Computed values

We ran phonons alone in r²SCAN, at 300 K on orthorhombic CrAlB in Cmcm, orthorhombic (spin-orbit: if heavy) and found that its phonon-limited electrical resistivity at room temperature (r2SCAN, including any spin-orbit correction) is 29.50 μΩ cm and its r2SCAN electron mean free path at room temperature, including any spin-orbit correction is 12.6 nm. When Ti2NbB6 in P6/mmm (spin-orbit: if heavy) is calculated with phonons alone in r²SCAN, at 300 K, the phonon-limited electrical resistivity at room temperature (r2SCAN, including any spin-orbit correction) is 6.91 μΩ cm and the r2SCAN electron mean free path at room temperature, including any spin-orbit correction is 16.4 nm. We ran the Boltzmann equation for a metal (on r²SCAN's electron-phonon coupling, with PBEsol's spin-orbit correction) on Ni2PtSn4 in R-3m (spin-orbit: if heavy) and found that its phonon-limited electrical resistivity at room temperature (r2SCAN, including any spin-orbit correction) is 7.95 μΩ cm, its electrical resistivity due to phonon scattering at room temperature along the least resistive direction is 6.29 μΩ cm, its electrical resistivity anisotropy ratio (max/min) is 2.66, its r2SCAN electron mean free path at room temperature, including any spin-orbit correction is 16.2 nm, its electron Drude lifetime τD at room temperature from r2SCAN, with spin–orbit correction if any is 16.9 fs and its r2SCAN square-wire resistivity ρ (w = 8 nm, T = 300 K, any SOC correction included) is 17.5 μΩ cm. When WC-type VN in P-6m2 (spin-orbit: if heavy) is calculated with phonons alone in r²SCAN, at 300 K, the phonon-limited electrical resistivity at room temperature (r2SCAN, including any spin-orbit correction) is 20.02 μΩ cm and the r2SCAN electron mean free path at room temperature, including any spin-orbit correction is 38.4 nm. We ran the Boltzmann equation for a metal (on r²SCAN's electron-phonon coupling, with PBEsol's spin-orbit correction) on La3Bi2Te in Immm (spin-orbit: if heavy) and found that its phonon-limited electrical resistivity at room temperature (r2SCAN, including any spin-orbit correction) is 29.93 μΩ cm, its ρph(300 K) along the best-conducting direction (r2SCAN, SOC-corrected where applicable) is 28.73 μΩ cm, its resistivity anisotropy ρ_max/ρ_min (r2SCAN, with any spin-orbit correction) is 1.12, its r2SCAN electron mean free path at room temperature, including any spin-orbit correction is 10.0 nm, its electron Drude lifetime τD at room temperature from r2SCAN, with spin–orbit correction if any is 16.7 fs and its r2SCAN square-wire resistivity ρ (w = 8 nm, T = 300 K, any SOC correction included) is 50.1 μΩ cm. We ran phonons alone in r²SCAN, at 300 K on hexagonal TiMoC₂ in P6₃/mmc, hexagonal (spin-orbit: if heavy) and found that its phonon-limited electrical resistivity at room temperature (r2SCAN, including any spin-orbit correction) is 33.01 μΩ cm and its r2SCAN electron mean free path at room temperature, including any spin-orbit correction is 25.6 nm. We ran phonons alone in r²SCAN, at 300 K on Ti5PS4 in P-6m2 (spin-orbit: if heavy) and found that its phonon-limited electrical resistivity at room temperature (r2SCAN, including any spin-orbit correction) is 60.77 μΩ cm and its r2SCAN electron mean free path at room temperature, including any spin-orbit correction is 5.2 nm. When antiperovskite Sc₃AlN (spin-orbit: if heavy) is calculated with phonons alone in r²SCAN, at 300 K, the phonon-limited electrical resistivity at room temperature (r2SCAN, including any spin-orbit correction) is 22.53 μΩ cm and the r2SCAN electron mean free path at room temperature, including any spin-orbit correction is 8.8 nm. When tetragonal AcMgCdAl₂ in P4₂/mmc, tetragonal (spin-orbit: if heavy) is calculated with the Boltzmann equation for a metal (on r²SCAN's electron-phonon coupling, with PBEsol's spin-orbit correction), the phonon-limited electrical resistivity at room temperature (r2SCAN, including any spin-orbit correction) is 17.29 μΩ cm, the ρph(300 K) along the best-conducting direction (r2SCAN, SOC-corrected where applicable) is 15.25 μΩ cm, the resistivity anisotropy ρ_max/ρ_min (r2SCAN, with any spin-orbit correction) is 1.55, the r2SCAN electron mean free path at room temperature, including any spin-orbit correction is 15.0 nm, the electron Drude lifetime τD at room temperature from r2SCAN, with spin–orbit correction if any is 18.1 fs and the r2SCAN square-wire resistivity ρ (w = 8 nm, T = 300 K, any SOC correction included) is 43.0 μΩ cm. When hexagonal Ti₃SiN₂ in P6₃/mmc, hexagonal (spin-orbit: if heavy) is calculated with phonons alone in r²SCAN, at 300 K, the phonon-limited electrical resistivity at room temperature (r2SCAN, including any spin-orbit correction) is 52.74 μΩ cm and the r2SCAN electron mean free path at room temperature, including any spin-orbit correction is 3.5 nm. We ran the Boltzmann equation for a metal (on r²SCAN's electron-phonon coupling, with PBEsol's spin-orbit correction) on tetragonal AcCdGa₃ in I4̄m2, tetragonal (spin-orbit: if heavy) and found that its phonon-limited electrical resistivity at room temperature (r2SCAN, including any spin-orbit correction) is 28.09 μΩ cm, its ρph(300 K) along the best-conducting direction (r2SCAN, SOC-corrected where applicable) is 24.73 μΩ cm, its resistivity anisotropy ρ_max/ρ_min (r2SCAN, with any spin-orbit correction) is 1.56, its r2SCAN electron mean free path at room temperature, including any spin-orbit correction is 12.6 nm, its Drude transport lifetime τtr at room temperature is 15.1 fs and its r2SCAN square-wire resistivity ρ (w = 8 nm, T = 300 K, any SOC correction included) is 62.8 μΩ cm. We ran phonons alone in r²SCAN, at 300 K on tetragonal Pd₂AgZn in P4/mmm, tetragonal (spin-orbit: if heavy) and found that its phonon-limited electrical resistivity at room temperature (r2SCAN, including any spin-orbit correction) is 2.80 μΩ cm and its r2SCAN electron mean free path at room temperature, including any spin-orbit correction is 46.5 nm.